O vacancy with added NH near the interface of amorphous SiO₂ on amorphous InGaZnO₄, depth in a-SiO₂ = 1.6 Å, relative to interface 1
functional: r2SCAN
remark: one site in one model; not checked against measurements
NH-radical binding energy (bound if >0), q = 0 before and after binding: 7.01 eV
binding energy relative to an isolated NH radical (positive if bound) with the Fermi level at the valence band maximum of amorphous InGaZnO₄: 2.58 eV
NH binding energy referenced to the isolated radical (Fermi level at the center of the amorphous InGaZnO₄ bandgap, positive if favorable): 4.09 eV
BE w.r.t. free NH radical (EF at amorphous InGaZnO₄ CB minimum, positive = bound): 5.60 eV

amorphous Ga-Zn-O with Ga:Zn = 1:1, O atom (bonded to 2 Ga and 1 Zn; 2.88 Å from the defect) at an O vacancy holding one H (charge +1; as H on metal; the missing O was bonded to 1 Ga and 3 Zn; nearest metals Zn at 1.7 Å, Zn at 2.0 Å, Ga at 2.1 Å, Zn at 2.9 Å and Ga at 3.4 Å)
functional: r2SCAN
remark: such values missed their lab check; a learned potential made the glass
electric quadrupole coupling constant C_Q of the O-17 nucleus: 5.35 MHz
quadrupolar asymmetry: 0.40

O vacancy with added 2 H near the interface of SiO₂ on 4H-SiC(11-20), depth in a-SiO₂ = 0.6 Å, relative to interface 1
functional: HISS
remark: one site in one model; the passivant doesn't stay bonded at the defect; the defect moves or rebonds away from this site; not checked against measurements
total detachment energy of 2 H to free atoms at unchanged charge state +1: 7.07 eV
binding energy (positive if bound) relative to 2 free H atoms (Fermi level at the VBM of 4H-SiC): 6.74 eV

w-ZnO:Co with Co at 8.33% of cation sites, relaxed lattice parameters and positions (zero stress), one Zn₄₄Co₄O₄₈ SQS, no configurational averaging
functional: HSE06
remark: the same calculation in r2SCAN+rVV10 missed its lab check
ε∞,⊥: 3.75
electronic contribution-only relative permittivity ε∞,33, 3 ∥ c: 3.80

adsorbate-free Pt(111), surface Pt atom (bonded to 9 Pt, and to Si of the adsorbate; 0.1 Å above the adsorbate-free surface's top heavy atom; one of 2 alike) beside reacted SiH2I2 (split into SiH (on Pt), H (on Pt) and 2 × I (on Pt)), adsorbate coverage of 0.94 per nm²
functional: RPBE ΔSCF on r2SCAN+rVV10 geometries
remark: its lab check passed, but had no case like this; other products may be lower
Pt 4f7/2 BE (vs. EF, one-point calibration to experiment): 71.32 eV
binding energy offset of the platinum 4f7/2 photoemission peak from the substrate's own peak: 0.26 eV

reconstructed fluorinated wurtzite ZnO(10-10) surface bearing F, after adsorption of 3.0 HF molecules per nm², reaction HF(g) → HF(surface, split or whole), periodic surface cell, 1.34 nm² in area
functional: RPBE//r2SCAN+rVV10
remark: not checked against measurements; a rebuilt layer, which a real surface needn't reach
average reaction energy from zero to this coverage: 0.06 eV
avg. reaction energy, initial coverage 1.5 nm⁻², final coverage as stated: 0.36 eV

B1 magnesia, Mn_Mg, charge +1, spin 2, about D4h symmetry, nucleus: Mg with 6 O at 2.07 to 2.11 Å, 4.24 Å from the atom with the most spin, mean of 2 alike
functional: r2SCAN on HSE06 geometries
remark: the isotropic part lacks core polarization
A_iso(²⁵Mg): -0.68 MHz
b(²⁵Mg) = (A∥ − a)/2: -0.12 MHz

ordinary-density a-SiO₂ constructed with a bond-switching algorithm, reaction Si-O + H2 → Si-H + H-O of one molecule with one Si-O bond, lowest obtained in a survey of bonds of the same type
functional: rev-vdW-DF2 on r2SCAN+rVV10 geometries
remark: the same calculation in r2SCAN+rVV10 missed its lab check on reaction energies; the glass is a bond-switching model
net reaction energy E_rxn (reference: molecule in vacuum and empty glass matrix, negative values favorable): 0.32 eV